TASK on r2SCAN+rVV10 geometries predicts that P3̅m1 HfS2 with As at 1.7×10²¹ cm⁻³ on 5.56% of S sites (bulk layered crystal, periodic array of neutral dopants, at the undoped r2SCAN+rVV10 lattice, no spin-orbit coupling) (remark: not checked against measurements; its carriers are neither clearly free nor bound; the valence band edge is ill-defined) has a computed mean energy of the lowest minority-spin impurity band in the gap (above the valence band edge) of 0.20 eV, a computed bottom of the lowest minority-spin impurity band in the gap (above the valence band edge) of -0.01 eV, a computed top of the lowest minority-spin impurity band in the gap (above the valence band edge) of 0.53 eV, a filling of the lowest minority-spin impurity band in the gap of 87 %, a share on As of the lowest minority-spin impurity band in the gap of 33 % and a share on As's neighbors of the lowest minority-spin impurity band in the gap of 22 %.
HSE06 on r2SCAN geometries predicts that hexagonal SiC (4H, P6₃mc) with 1.3×10²¹ Mg atoms/cm³ occupying 2.78% of the Si positions (periodic array of neutral dopants, site beside 4 C (quasi-cubic), at the undoped r2SCAN lattice, site symmetry 3m, no spin-orbit coupling) (remark: not checked against measurements; another form is close in energy, and other methods may prefer it; the valence band edge is ill-defined) has a computed mean energy of the lowest minority-spin impurity band in the gap (above the valence band edge) of 0.08 eV, a computed bottom of the lowest minority-spin impurity band in the gap (above the valence band edge) of -0.02 eV, a computed top of the lowest minority-spin impurity band in the gap (above the valence band edge) of 0.55 eV, a filling of the lowest minority-spin impurity band in the gap of 100 %, a share on Mg of the lowest minority-spin impurity band in the gap of 6 % and a share on Mg's neighbors of the lowest minority-spin impurity band in the gap of 46 %.